Simulation summary

At the r²SCAN+rVV10 level, alpha-vanadia (-1.5% (100) biaxial strain) shows a total energy per atom referenced to zero strain of 2.523 meV atom⁻¹ and a mean in-plane stress σ∥ (positive = tensile) of -2.261 GPa.
At the PET-OMat-S (machine-learned potential) level, TaCuCo4 (F-43m, no. 216) shows a volume per atom of 12 Å³ per atom.
At the GFN1-xTB (tight binding) level, SnSiGe2 (P3m1, no. 156) (uniaxial strain ε = +1.5% along [1-100]) shows a minimum optical phonon frequency ω_min at the Γ point (imaginary modes negative) of 25.58 cm⁻¹.
At the optB88-vdW level, Nb4SnC2P (P-6m2) shows a computed E_gap of 0.0 eV.
At the PBEsol level, Rb2TlPO4 (Imm2, no. 44) (using the K2TlPO4 cell parameters) (remark: without LO-TO splitting) shows a top zone-centre optical mode of 1011 cm⁻¹.
At the PBEsol+DMFT level, NbRh2Zn (I4/mmm, no. 139) shows a maximum dynamically screened moment of a d shell in the paramagnetic state of 0.046 μB, a largest instantaneous d-shell moment m_inst of 1.702 μB and a mass enhancement factor of 1.106.
According to MACE-MPA-0 (machine-learned potential), Zr2RuVN4 (P3m1, no. 156) has a formation energy per atom of -0.9 eV atom⁻¹.
At the PBEsol level, Ba3Sr3Se2Te4 (C2, no. 5) shows an average high-frequency dielectric constant of 6.009 and a directionally averaged long-wavelength refractive index of 2.451.
At the PBEsol level, Ba2AlSi (Amm2, no. 38) shows a mean density of states in a window of roughly ±0.2 eV centred on EF of 0.849 states/eV per atom, a mean magnitude of the group velocity on the Fermi surface of 2.363 10⁵ m/s, an arithmetic mean of the Voigt and Reuss shear moduli of 15.72 GPa, a modulus of elasticity (Hill average) of 39.58 GPa, an isotropically averaged Drude plasma energy of 2.395 eV and a ρ × λ (directional average) of 23.61 10⁻¹⁶ Ω m².
According to PBEsol, NbNiPt (C2/c, no. 15) has a volume per atom of 14 Å³ per atom.
At the HSE06 level, Ti2Ir2NiCuAl2 (P-4m2) shows a mean density of states in a window of roughly ±0.2 eV centred on EF of 0.537 states/eV per atom.
At the LDA level, Mg2Zn3S4Te (R3m, no. 160) shows a formation energy per atom of -0.9 eV atom⁻¹.
According to PBEsol, CdMnS2 (Pmm2, no. 25) (remark: not the ground state) has a bulk elastic modulus of 64 GPa.
At the MACE-MPA-0 (machine-learned potential) level, LuSc3Ti2Co6 (Cm, no. 8) shows a polycrystalline transverse sound velocity of 2.680 km s⁻¹ and a Debye temperature from elastic constants of 363.1 K.
At the PET-OMat-S+D3(BJ) (machine-learned potential) level, Na2AgCl3 (Immm, no. 71) (-2% (001) biaxial strain) shows a total energy per atom referenced to zero strain of 2.910 meV atom⁻¹ and a mean in-plane stress σ∥ (positive = tensile) of -1.107 GPa.
At the HISS level, InB3P3As (P3m1, no. 156) shows a computed E_gap of 0.0 eV.
At the HISS level, BaAu4ZnIn (I-4m2, no. 119) shows a mean density of states in a window of roughly ±0.2 eV centred on EF of 0.314 states/eV per atom.
According to revTPSS, MoGe (Cmcm, no. 63) has a volume per atom of 15 Å³ per atom.
At the PBEsol level, ZnMg3 (P-6m2, no. 187) shows a minimum optical phonon frequency ω_min at the Γ point (imaginary modes negative) of 85.36 cm⁻¹.
According to DD-PBE0, ScSb3S6 (R-3, no. 148) has a computed E_gap of 2.3 eV.
According to rev-vdW-DF2, Zr3SSe3Te2 (P3m1, no. 156) has a mean density of states in a window of roughly ±0.2 eV centred on EF of 0.256 states/eV per atom.
According to r2SCAN, MgCd2ZnSO3 (Pm, no. 6) (under uniaxial strain of +1.6% in the [010] direction, other dimensions fixed) has a total energy per atom referenced to zero strain of 1.729 meV atom⁻¹ and a uniaxial stress σ (positive in tension) of 2.174 GPa.
According to MACE-MPA-0 (machine-learned potential), NaScTiPbO6 (R3, no. 146) has a C44 of 51.15 GPa, a highest zone-center phonon frequency of the computed cell of 661.6 cm⁻¹, an E_mix (ref. NaScPb2O6 and NaScTi2O6, both R3) of 7.662 meV atom⁻¹, a Poisson's ratio (Voigt–Reuss–Hill average) of 0.305, a polycrystalline longitudinal sound velocity of 6.053 km s⁻¹ and a polycrystalline transverse sound velocity of 3.205 km s⁻¹.
At the r2SCAN level, Mg2Rh (I4/mcm, no. 140) shows a room-temperature resistivity of 6 μΩ·cm.